Calculated properties

## rutile TiO2 with 1 Pb for Ti and 2 interstitial H in 8 formula units, lowest arrangement found, stress-free, space group Cm, the ideal rutile cell's axes a ≤ b
DFT (LDA) results
remark: not checked against measurements; undoped rutile TiO2 comes out much too soft; includes local shifts around the defects
mean Ti polar displacement ⟨u$_{a}$⟩: 0.020 Å
average b-axis polar displacement of titanium atoms: 0.007 Å
average Ti polar off-centering along c: 0.000 Å
ionic polarization P$_{ion}$ (nominal charges): 5.1 μC/cm2

## perovskite SrTiO3 with 1 La for Sr and 1 Al for Ti in 4 formula units, lowest arrangement found, (001) film clamped to the lattice of LaNiO3, space group P2, pseudocubic axes a ≤ b
DFT-PBEsol results
remark: not checked against measurements; for one orientation of the dopants; omits the quantum motion that keeps real SrTiO3 non-polar; includes local shifts around the defects
mean Ti polar displacement ⟨u$_{a}$⟩: 0.000 Å
average b-axis polar displacement of titanium atoms: 0.000 Å
average Ti polar off-centering along c: 0.005 Å
ionic polarization P$_{ion}$ (nominal charges): 0.5 μC/cm2

## TiO$_{2}$ in the anatase structure with Ti-site substitution of 5 Hf per 8 f.u., one quasi-random cell, stress-free, space group P2, the ideal anatase cell's axes a ≤ b
DFT (LDA) results
remark: not checked against measurements; includes local shifts around the defects
mean Ti polar displacement ⟨u$_{a}$⟩: 0.002 Å
average b-axis polar displacement of titanium atoms: 0.002 Å
average Ti polar off-centering along c: 0.000 Å
ionic polarization P$_{ion}$ (nominal charges): 0.1 μC/cm2

## rutile-phase TiO$_{2}$ containing 2 Sc in place of Ti and 1 vacant O site per 8 formula units, lowest arrangement found, (001) film at 0% biaxial strain, space group Imm2, the ideal rutile cell's axes a ≤ b
r2SCAN+rVV10 results
remark: not checked against measurements; undoped rutile TiO2 comes out much too soft; includes local shifts around the defects
mean Ti polar displacement ⟨u$_{a}$⟩: 0.054 Å
average b-axis polar displacement of titanium atoms: 0.054 Å
average Ti polar off-centering along c: 0.000 Å
ionic polarization P$_{ion}$ (nominal charges): 7.6 μC/cm2

## (Al, F) co-doped anatase TiO$_{2}$ (1 Al_Ti + 1 F_O in 8 f.u.), lowest arrangement found, stress-free, space group Cm, the ideal anatase cell's axes a ≤ b
DFT-PBEsol results
remark: not checked against measurements; includes local shifts around the defects
mean Ti polar displacement ⟨u$_{a}$⟩: 0.018 Å
average b-axis polar displacement of titanium atoms: 0.000 Å
average Ti polar off-centering along c: 0.050 Å
ionic polarization P$_{ion}$ (nominal charges): 7.7 μC/cm2

## rutile-phase TiO$_{2}$ containing 2 Al in place of Ti and 1 vacant O site per 8 formula units, lowest arrangement found, (101) film clamped to the lattice of MoO2, space group P1, the ideal rutile cell's axes
r2SCAN+rVV10 results
remark: not checked against measurements; undoped rutile TiO2 comes out much too soft; includes local shifts around the defects
mean Ti polar displacement ⟨u$_{a}$⟩: 0.080 Å
average b-axis polar displacement of titanium atoms: 0.083 Å
average Ti polar off-centering along c: 0.042 Å

## SrTiO$_{3}$ perovskite, (110) film at 0% biaxial strain, space group Cm, pseudocubic axes a ≤ b
DFT (LDA) results
remark: not checked against measurements; functionals disagree on how polar it is; its symmetry isn't settled; omits the quantum motion that keeps real SrTiO3 non-polar
mean Ti polar displacement ⟨u$_{a}$⟩: 0.001 Å
average b-axis polar displacement of titanium atoms: 0.000 Å
average Ti polar off-centering along c: 0.007 Å

## RP-phase Sr$_{3}$Ti$_{2}$O$_{7}$ with 2 Ca_Sr per 2 f.u., lowest arrangement found, stress-free, space group Cc, the ideal Ruddlesden-Popper cell's axes a ≤ b
r2SCAN+rVV10 results
remark: not checked against measurements; includes local shifts around the defects
mean Ti polar displacement ⟨u$_{a}$⟩: 0.033 Å
average b-axis polar displacement of titanium atoms: 0.033 Å
average Ti polar off-centering along c: 0.009 Å